DFT results

Compound	System	Theory	Remark	Result
amorphous SiO₂ with 4.1 OH/nm²	reaction O-H* + Ru(EtCp)2 → O-Ru(EtCp)* + EtCpH (Ru(EtCp)2 = bis(ethylcyclopentadienyl)ruthenium) at a full inhibitor layer of (tert-butyl)(dimethylamino)dimethylsilane (bound by SiMe2(tBu)(NMe2) + H* → SiC6H15* + C2H7N; 2.1 per nm²), less one molecule per cell,, 1.45 nm² surface unit cell	rev-vdW-DF2//r2SCAN+rVV10	not checked against measurements; one patch of a glass that a learned potential made; the slab has a lower form	energy of the adsorbed products relative to the separated reactants 1.15 eV; energy of the separated products relative to the separated reactants 2.17 eV
bare W(110)	reaction C2H5S* + H2 → C2H6S + H* at a full inhibitor layer of diethyl sulfide (bound by Et2S → C2H5S* + C2H5*; 2.7 per nm²), 1.48 nm² cell	rev-vdW-DF2//r2SCAN+rVV10	r2SCAN+rVV10 missed its lab check on layers' densities and losses; the reference surface relaxed to a lower form	energy of the separated products relative to the separated reactants 1.72 eV
a-MoO₃ surface (4.1 OH nm⁻²) representing the native oxide of molybdenum	reaction Ru(tmm)(CO)3 → Ru(tmm)(CO)2* + CO (Ru(tmm)(CO)3 = tricarbonyl(trimethylenemethane)ruthenium) at a full inhibitor layer of aniline (bound by aniline + OH* → C6H6N* + H2O; 2.7 per nm²), 1.46 nm² surface unit cell	r2SCAN+rVV10	not checked against measurements; one patch of a glass that a learned potential made	energy of the adsorbed products relative to the separated reactants 0.60 eV
amorphous WO₃ with 4.1 × 10¹⁴ OH/cm² (model of W native oxide)	reaction C5H13O2Si* + H2 → C5H14O2Si + H* at a full inhibitor layer of trimethoxy(propyl)silane (bound by Si(nPr)(OMe)3 + H* → SiC5H13O2* + CH4O; 2.0 per nm²), 1.46 nm² surface unit cell	ωB97M-V//r2SCAN+rVV10	r2SCAN+rVV10 missed its lab check on layers' densities and losses; one patch of a glass that a learned potential made	energy of the adsorbed products relative to the separated reactants 1.19 eV; energy of the separated products relative to the separated reactants 2.17 eV; byproduct desorption energy, E_des 0.98 eV
bare TiN(100) slab	reaction ZrCp(NMe2)3 → C11H22N3Zr* + H* (by C-H scission, with the H going to the surface's N; ZrCp(NMe2)3 = (cyclopentadienyl)tris(dimethylamido)zirconium), 1.16 nm² surface unit cell	optB88-vdW//r2SCAN+rVV10	not checked against measurements	E(adsorbed products) − E(separated reactants), with the surface annealed -1.14 eV
Co native oxide surface model: wurtzite CoO(0001), 5.7 OH/nm², all bridging	reaction O-[C6H11]* + MoCl5 → O-MoCl4* + [C6H11]Cl* at a full inhibitor layer of 3-hexyne (bound by hexyne + H* → C6H11*; 2.8 per nm²), less one molecule per cell,, 1.40 nm² surface unit cell	rev-vdW-DF2//r2SCAN+rVV10	not checked against measurements; other bonds change too; this method nearly closes the oxide's gap	energy of the adsorbed products relative to the separated reactants -2.54 eV
Si(100)-(2×1) surface with one NH₂ and one H per dimer and all NH₂ groups aligned on one side of the row	reaction N-H* + MoOCl4 → N-MoOCl3* + HCl, 1.18 nm² surface unit cell	HSE06-D3(BJ)//r2SCAN+rVV10	not checked against measurements; the adsorbed by-product has given its proton to another atom	energy of the adsorbed products relative to the separated reactants -1.86 eV; byproduct desorption energy, E_des 1.33 eV
bare Cu(111) surface	reaction Ru(tmm)(CO)3 → Ru(tmm)(CO)2* + CO* (Ru(tmm)(CO)3 = tricarbonyl(trimethylenemethane)ruthenium) at a full inhibitor layer of isopropanol (bound by iPrOH → C3H7O* + ½ H2; 3.4 per nm²), less one molecule per cell,, 1.48 nm² surface unit cell	optB88-vdW//r2SCAN+rVV10	not checked against measurements; the inhibitors move aside, over an unknown barrier	energy of the adsorbed products relative to the separated reactants -0.49 eV
amorphous HfO₂ with 6.7 OH/nm²	reaction O-H* + Hf(NMe2)4 → O-Hf(NMe2)3* + HNMe2 (Hf(NMe2)4 = tetrakis(dimethylamido)hafnium) at a full inhibitor layer of butyl(dimethylamino)dimethylsilane (bound by SiMe2(nBu)(NMe2) + H* → SiC6H15* + C2H7N; 2.5 per nm²), 1.19 nm² surface unit cell	ωB97M-V//r2SCAN+rVV10	not checked against measurements; a surface atom is drawn up, over an unknown barrier; one patch of a glass that a learned potential made	energy of the adsorbed products relative to the separated reactants 0.97 eV
bare cubic TaN(100), distorted	reaction RuCpEt(CO)2 → Ru(C5H5)(CO)2* + Et* (RuCpEt(CO)2 = dicarbonyl(cyclopentadienyl)(ethyl)ruthenium), 1.54 nm² cell	RPBE//r2SCAN+rVV10	not checked against measurements; a structure isn't fully relaxed; its electronic state is in doubt; the ideal slab's distortion is peculiar to this cell	E(adsorbed products) − E(separated reactants), with the surface annealed -1.63 eV
disordered RuO2 layer on Ru(0001), with 3.8 OH per nm² (a model of ruthenium's native oxide)	reaction O-H* + Hf(NMe2)4 → O-Hf(NMe2)3* + HNMe2 (Hf(NMe2)4 = tetrakis(dimethylamido)hafnium) at a full inhibitor layer of bis(dimethylamino)dimethylsilane (bound by SiMe2(NMe2)2 + H* → SiC4H12N* + C2H7N; 1.9 per nm²), 1.57 nm² cell	rev-vdW-DF2//r2SCAN+rVV10	not checked against measurements; its electronic state is in doubt; one patch of a glass that a learned potential made	energy of the adsorbed products relative to the separated reactants -0.67 eV; energy of the separated products relative to the separated reactants -1.24 eV
4H-SiC(0001), with one OH on each top Si atom	reaction O-H* + Hf(OtBu)4 → O-Hf(OtBu)3* + tBuOH (Hf(OtBu)4 = tetrakis(tert-butoxo)hafnium), 1.80 nm² cell	ωB97M-V//r2SCAN+rVV10	not checked against measurements; on the hexagonally stacked one of this polytype's two terraces; the gaseous product is hardly bound there	energy of the adsorbed products relative to the separated reactants -1.60 eV
bare Ge(100) in the p(2×2) buckled-dimer reconstruction	reaction Si2H6 → SiH2(SiH3)* + H*, 1.28 nm² surface unit cell	rev-vdW-DF2//r2SCAN+rVV10	not checked against measurements	energy of the adsorbed products relative to the separated reactants -1.13 eV
AlN(0001), with NH2 on three in four of the top Al atoms and NH3 on the rest, carrying the product of N-H* + Ru(EtCp)(dmpd) → N-Ru(EtCp)* + Hdmpd	reaction Ru(EtCp)* + H2 → RuH* + EtCpH, 1.00 nm² surface unit cell	r2SCAN+rVV10	not checked against measurements; a structure isn't fully relaxed; the polar slab has an unscreened field; the precursor's own reaction is doubtful	energy of the separated products relative to the separated reactants 3.13 eV; byproduct desorption energy, E_des 2.27 eV
Si₀.₅Ge₀.₅(100) with Si–Ge dimers each carrying OH on the Si and H on the Ge, the OH alternating sides along the row	reaction O-H* + Hf(NMe2)4 → O-Hf(NMe2)3* + HNMe2 (Hf(NMe2)4 = tetrakis(dimethylamido)hafnium) at a full inhibitor layer of (dimethylamino)trimethylsilane (bound by SiMe3(NMe2) + H* → SiC3H9* + C2H7N; 3.3 per nm²), less one molecule per cell,, 1.22 nm² surface unit cell	HSE06-D3(BJ)//r2SCAN+rVV10	not checked against measurements; one random arrangement of the alloy	energy of the adsorbed products relative to the separated reactants -1.18 eV; energy of the separated products relative to the separated reactants -1.41 eV
bare Co(0001) surface	reaction MoCl5 → MoCl4* + Cl* at a full inhibitor layer of trimethoxy(propyl)silane (bound by Si(nPr)(OMe)3 → SiC6H15O3* + ½ H2; 1.4 per nm²), less one molecule per cell,, 1.47 nm² surface unit cell	r2SCAN+rVV10	not checked against measurements; its electronic state is in doubt; other bonds change too	energy of the adsorbed products relative to the separated reactants -5.21 eV
bare Ru(0001)	reaction [C6H6N]* + CCTBA → [C6H6N]Co2(CO)5(C6H10)* + CO (CCTBA = dicobalt hexacarbonyl tert-butylacetylene) at a full inhibitor layer of aniline (bound by aniline → C6H6N* + ½ H2; 1.9 per nm²), 1.57 nm² cell	rev-vdW-DF2//r2SCAN+rVV10	not checked against measurements; a spectator ligand has slipped on or left its metal	energy of the adsorbed products relative to the separated reactants -1.08 eV; energy of the separated products relative to the separated reactants 0.84 eV
bare C54-TiSi₂(001) slab	reaction [C2H5O]* + Hf(NMe2)4 → NMe2* + [C2H5O]Hf(NMe2)3 (Hf(NMe2)4 = tetrakis(dimethylamido)hafnium) at a full inhibitor layer of ethanol (bound by EtOH → C2H5O* + H*; 5.1 per nm²), less one molecule per cell,, 1.57 nm² surface unit cell	optB88-vdW//r2SCAN+rVV10	not checked against measurements; other bonds change too; the slab has a lower form	energy of the adsorbed products relative to the separated reactants 0.35 eV; energy of the separated products relative to the separated reactants 0.07 eV
bare Mo(110) surface	reaction C3H9Si* → CH3* + C2H6Si* at a full inhibitor layer of chlorotrimethylsilane (bound by SiMe3Cl → SiC3H9* + Cl*; 2.0 per nm²), 1.54 nm² surface unit cell	rev-vdW-DF2//r2SCAN+rVV10	r2SCAN+rVV10 missed its lab check on layers' densities and losses; the products may lie far above their lowest places	reaction energy to the adsorbed products 0.06 eV
amorphous Si3N4 with 4.3 NH2 and 4.3 NH per nm², carrying the product of Ru(PhEt)(Et-chd) → Ru(PhEt)* + Et-chd	reaction Ru(PhEt)* + H2 → RuH(PhEt·H)*, 1.16 nm² surface unit cell	HSE06-D3(BJ)//r2SCAN+rVV10	not checked against measurements; its edge-sharing tetrahedra may be unusually reactive; one patch of a glass that a learned potential made; the path runs on past a lower product; the precursor's own reaction is doubtful; the reference surface relaxed to a lower form; the slab has a lower form; the surface rearranged as it relaxed	energy of the adsorbed products relative to the separated reactants -1.03 eV
m-ZrO₂(1̄11) hydroxylated with 4.5 bridging OH nm⁻²	reaction MoCl5 → MoCl4* + Cl* at a full inhibitor layer of butanal (bound by butanal + H* → C4H9O*; 3.0 per nm²), less one molecule per cell,, 1.33 nm² surface unit cell	rev-vdW-DF2//r2SCAN+rVV10	not checked against measurements; in the adsorbed product the ligand only bridges to the surface; other bonds change too	energy of the adsorbed products relative to the separated reactants -2.85 eV
bare WC(0001) with an outermost W layer	reaction [C6H6N]* + Ru(tmm)(CO)3 → [C6H6N]Ru(tmm)(CO)2* + CO (Ru(tmm)(CO)3 = tricarbonyl(trimethylenemethane)ruthenium) at a full inhibitor layer of aniline (bound by aniline → C6H6N* + ½ H2; 3.4 per nm²), less one molecule per cell,, 0.88 nm² surface unit cell	optB88-vdW//r2SCAN+rVV10	not checked against measurements; the layer has a lower form	energy of the adsorbed products relative to the separated reactants -1.82 eV; energy of the separated products relative to the separated reactants 0.57 eV
amorphous Al₂O₃ with 7.2 OH/nm²	reaction SiPh(OMe)3 → SiPh(OMe)2* + OMe* (with one of the surface's OH pulled off it and onto the Si, so that the unit has no bond to the surface; SiPh(OMe)3 = trimethoxy(phenyl)silane), 2.22 nm² surface unit cell	rev-vdW-DF2//r2SCAN+rVV10	not checked against measurements; a product has no bond to the surface, and might desorb; one patch of a glass that a learned potential made; the slab has a lower form	energy of the adsorbed products relative to the separated reactants -1.07 eV
amorphous Si2N2O with 1.7 NH2, 3.4 OH and 3.4 NH per nm²	reaction O-H* + RuCp2 → O-Ru(C5H5)* + CpH (RuCp2 = bis(cyclopentadienyl)ruthenium), 1.18 nm² cell	HSE06-D3(BJ)//r2SCAN+rVV10	not checked against measurements; its edge-sharing tetrahedra may be unusually reactive; one patch of a glass that a learned potential made; the slab has a lower form	energy of the adsorbed products relative to the separated reactants 0.77 eV; energy of the separated products relative to the separated reactants 2.32 eV; byproduct desorption energy, E_des 1.54 eV
a-TiO₂/O-MoH(C₅H₅)₂* with 4.1 OH nm⁻², formed via O-H* + MoCp2H2 → O-MoH(C₅H₅)₂* + H₂	reaction MoH(C5H5)2* + H2 → MoH2(C5H5)2* + H* (with that H on an atom that held the fragment, and then MoC10H12 leaves to the gas), 1.46 nm² surface unit cell	rev-vdW-DF2//r2SCAN+rVV10	not checked against measurements; one patch of a glass that a learned potential made	energy of the adsorbed products relative to the separated reactants -0.71 eV; energy of the separated products relative to the separated reactants 0.38 eV; byproduct desorption energy, E_des 1.08 eV